At the PET-OMAD-S (machine-learned potential) level, BaCdMoWO8 (I-4) shows a lowest optical phonon at the zone centre (negative if imaginary) of 47.39 cm⁻¹. At the DFT (PBEsol) level, cubic HfW (Pm-3m) (+1.6% equibiaxial strain in (110)) shows a lowest optical phonon at the zone centre (negative if imaginary) of 150.0 cm⁻¹. According to DFT (PBE), rhombohedral NaLiClBr (R3m) (under 1 GPa) has a lowest optical phonon at the zone centre (negative if imaginary) of 87.95 cm⁻¹, a mean electronic relative permittivity of 2.946, a long-wavelength refractive index (mean over directions) of 1.716 and a birefringence (extraordinary less ordinary index) of -0.012. At the MACE-MPA-0 (machine-learned potential) level, SrPbRu2O6 (I-42m) shows a lowest optical phonon at the zone centre (negative if imaginary) of -86.51 cm⁻¹. According to MACE-MPA-0 (machine-learned potential), tetragonal Sr2HfPbO6 (P4/mmm) has a lowest optical phonon at the zone centre (negative if imaginary) of -88.10 cm⁻¹. According to DFT (PBEsol), trigonal Pb3SSe2 (P-3m1) has a lowest optical phonon at the zone centre (negative if imaginary) of 46.42 cm⁻¹. According to DFT (PBEsol), hexagonal ZrN (zirconium mononitride) (P6_3/mmc) (-1% [0001] uniaxial strain) has a lowest optical phonon at the zone centre (negative if imaginary) of 129.0 cm⁻¹. According to PET-OMAD-S (machine-learned potential), cubic LiPd2As (Fm-3m) has a lowest optical phonon at the zone centre (negative if imaginary) of 99.26 cm⁻¹. According to DFT (PBE), an ultrathin sheet of Ga2TeSe (ε_biax = +1% in plane) has a lowest optical phonon at the zone centre (negative if imaginary) of 48.12 cm⁻¹. According to MACE-MPA-0 (machine-learned potential), tetragonal RuNiAl2 (P4/mmm) has a lowest optical phonon at the zone centre (negative if imaginary) of 173.7 cm⁻¹. At the DFT-LDA level, trigonal Zn2SSe (P3m1) (-1% equibiaxial strain in (0001)) shows a lowest optical phonon at the zone centre (negative if imaginary) of 53.92 cm⁻¹. At the PET-OMat-S (machine-learned potential) level, MgAl2O4 (Imma) (+2.4% biaxial strain in the (010) plane) shows a lowest optical phonon at the zone centre (negative if imaginary) of 211.8 cm⁻¹. According to MACE-MPA-0 (machine-learned potential), zinc-blende GaAs (F-43m) (-3% uniaxial strain along [001]) has a lowest optical phonon at the zone centre (negative if imaginary) of 247.5 cm⁻¹. According to CHGNet 0.3.0 (machine-learned potential), B20 ruthenium monosilicide (+1.5% equibiaxial strain in (001)) has a lowest optical phonon at the zone centre (negative if imaginary) of 68.73 cm⁻¹. At the PET-OMAD-S (machine-learned potential) level, tetragonal GeSi5 (I-4m2) (under 2 GPa) shows a lowest optical phonon at the zone centre (negative if imaginary) of 101.8 cm⁻¹. At the DFT-LDA level, Ta2Si (I4/mcm) (-1% biaxial strain in the (100) plane) shows a lowest optical phonon at the zone centre (negative if imaginary) of 110.3 cm⁻¹. According to rev-vdW-DF2, GeS (P63mc) has a lowest optical phonon at the zone centre (negative if imaginary) of 46.02 cm⁻¹. According to r2SCAN meta-GGA, orthorhombic GeSiO4 (Cmmm) (-2.4% [100] uniaxial strain) has a lowest optical phonon at the zone centre (negative if imaginary) of 186.8 cm⁻¹ and a mean electronic relative permittivity of 3.597. At the PET-OMat-S (machine-learned potential) level, rhombohedral Nb7Fe6 (R-3m) shows a lowest optical phonon at the zone centre (negative if imaginary) of 72.01 cm⁻¹. At the MACE-MPA-0 (machine-learned potential) level, tetragonal CdCu2O3 (I-4m2) (remark: doubtful: it relaxed to a cell whose proportions differ from the given one's by over 8%) shows a lowest optical phonon at the zone centre (negative if imaginary) of 80.07 cm⁻¹. At the PET-MAD-S 1.6 (machine-learned potential) level, trigonal NiZnGa2 (P-3m1) shows a lowest optical phonon at the zone centre (negative if imaginary) of 90.76 cm⁻¹. At the vdW-DF-C09 level, wurtzite aluminium phosphide (P6_3mc) shows a lowest optical phonon at the zone centre (negative if imaginary) of 94.92 cm⁻¹. According to MACE-MPA-0 (machine-learned potential), monoclinic SnGe2SiO8 (P2/m) has a lowest optical phonon at the zone centre (negative if imaginary) of 143.2 cm⁻¹. At the DFT (PBE) level, Al3Co (Pm-3m) shows a lowest optical phonon at the zone centre (negative if imaginary) of 142.1 cm⁻¹.